DFT results

orthorhombic Sn₂CdTeS₂ (Cmcm) / DFT-HSE06 / E_f -0.34 eV/atom
CoAgAl2 (P-3m1) / r2SCAN-L (remark: doubtful: it includes the strain energy of another functional's geometry) / E_f -0.19 eV/atom
tetragonal CaIr₂SiGe (P4/nmm) / MACE-MPA-0 (machine-learned potential) / E_f -0.78 eV/atom
tetragonal Li₃Hg₂In₃S₈ (P-4) / DFT (LDA) (remark: doubtful: it includes the strain energy of another functional's geometry) / E_f -0.83 eV/atom
monoclinic AlGaS₂I₂ (Pc) / rVV10 / E_f -0.97 eV/atom
monoclinic Y₃Pt₂Ga₄ (C2/m) / PET-OMat-S (machine-learned potential) / E_f -0.95 eV/atom
MgY3Ir2 (P4/mmm) / DFT-r2SCAN / E_f -0.66 eV/atom
pyrite-type MgO₂ / r2SCAN+rVV10 (remark: doubtful: it includes the strain energy of another functional's geometry) / E_f -2.00 eV/atom [measured: formation enthalpy = -622 kJ/mol (298 K)]
K2MgGeSe4 (I-42m) / DFT-PBEsol / E_f -0.95 eV/atom
monoclinic Hf₂TiSi₂ (C2/m) / TM (remark: doubtful: it includes the strain energy of another functional's geometry) / E_f -0.80 eV/atom
Ru5Rh (Cm) / DFT-HSE06 (remark: doubtful: it includes the strain energy of another functional's geometry) / E_f 0.02 eV/atom
monoclinic VMoSn₃Te₁₀ (Cm) / DFT-r2SCAN (remark: doubtful) / E_f -0.18 eV/atom
cubic SnC₂N₄ (Pn-3m) / DFT (LDA) (remark: doubtful: it includes the strain energy of another functional's geometry) / E_f 0.40 eV/atom
Ca2Cu2Si (C2/c) / DFT-PBEsol / E_f -0.32 eV/atom
orthorhombic Au₃Ag₄ (Immm) / MACE-MPA-0 (machine-learned potential) / E_f -0.05 eV/atom
monoclinic CuRu₂PtZn (C2/c) / r2SCAN+SOC (remark: doubtful: it includes the strain energy of another functional's geometry) / E_f 0.06 eV/atom
tetragonal NiCu₂Al (I-4m2) / DFT-PBEsol / E_f -0.29 eV/atom
TiNiSi-type MnNiGe / DFT-HSE06 (remark: doubtful: it includes the strain energy of another functional's geometry) / E_f -0.30 eV/atom
tetragonal BaGa₄Al₃ (P4/mmm) / PET-OMAD-S (machine-learned potential) / E_f -0.22 eV/atom
orthorhombic Fr₂Cs₂CuBr₃ (Cmmm) / DFT-HSE06 / E_f -1.33 eV/atom
trigonal Cd₂HgSSe₂ (P3m1) / r2SCAN+SOC (remark: doubtful: it includes the strain energy of another functional's geometry) / E_f -0.61 eV/atom
orthorhombic BaSr₂Pd (Cmcm) / WC (remark: doubtful: it includes the strain energy of another functional's geometry) / E_f -0.33 eV/atom
orthorhombic LiSb₃O₄Cl₂ (Amm2) / DFT-PBEsol / E_f -1.43 eV/atom
Ir2AlInO8 (P-1) / DFT-r2SCAN / E_f -1.52 eV/atom
TiNb2Zn6 (P6/mmm) / DFT-PBEsol / E_f -0.10 eV/atom
orthorhombic Ta₂Si₃Ge (Amm2) / RPA@r2SCAN / E_f -0.30 eV/atom
AuCu5Sn6 (P-31m) / DFT-PBEsol / E_f -0.09 eV/atom
tetragonal SrZn₂As₂ (I4/mmm) / DFT-HSE06 / E_f -0.72 eV/atom
Ti2NbMoC4 (R-3m) / r2SCAN+SOC (remark: doubtful: it includes the strain energy of another functional's geometry) / E_f -0.73 eV/atom
BaTi4S8 (R-3m) / WC (remark: doubtful: it includes the strain energy of another functional's geometry) / E_f -1.76 eV/atom
Pt2STe3 (C2/m) / rVV10 / E_f -0.30 eV/atom
monoclinic ScAg₃As₂O₈ (C2/m) / rMS-RPBEl / E_f -1.17 eV/atom